Relaxed structures from a DFT study of an ordered alloy with O on 1 of 8 N sites in AlN (P63mc); wurtzite structure, neutral Al8N7O cell of symmetry Cm, in shear on (10-10) along [-12-10]

They can include metastable forms, forms that only their symmetry keeps from distorting, and reference structures, such as a clean host or a free molecule. Many lattices were held, and may come from another functional.

The crystal with its guest (8 Al, 7 N and 1 O atoms, net moment 0.9 μB), relaxed in RPBE with its shear strain held at 25.81% and its other strains free:
16
Lattice="0.2161 5.0461 0 -1.6233 0.1135 5.6719 4.4422 0.1135 5.6719" pbc="T T T"
Al 0.634 2.527 1.849
N 0.572 4.45 1.938
N 1.179 1.956 3.639
Al 1.232 5.076 3.699
Al -0.302 2.566 4.622
N -0.246 4.46 4.741
Al 2.74 2.652 4.844
N 2.747 4.59 4.89
O -0.018 1.742 6.238
Al 0.427 4.97 6.514
N 3.342 2.11 6.606
Al 3.224 0.195 6.655
N 1.996 4.765 7.75
Al 2.05 2.839 7.753
Al 2.389 0.233 9.496
N 2.54 2.145 9.455

The crystal with its guest (8 Al, 7 N and 1 O atoms, net moment 0.9 μB), relaxed in RPBE with its shear strain held at 24.06% and its other strains free:
16
Lattice="0.2113 5.0551 0 -1.7364 0.1098 5.6561 4.3642 0.1098 5.6561" pbc="T T T"
Al 0.596 2.533 1.854
N 0.536 4.456 1.938
N 1.103 1.955 3.652
Al 1.156 5.084 3.71
Al -0.389 2.568 4.617
N -0.33 4.464 4.735
Al 2.675 2.651 4.809
N 2.693 4.588 4.85
O -0.153 1.745 6.24
Al 0.286 4.984 6.518
Al 3.117 0.192 6.626
N 3.232 2.109 6.584
Al 1.925 2.837 7.714
N 1.876 4.765 7.701
N 2.379 2.139 9.426
Al 2.231 0.226 9.46
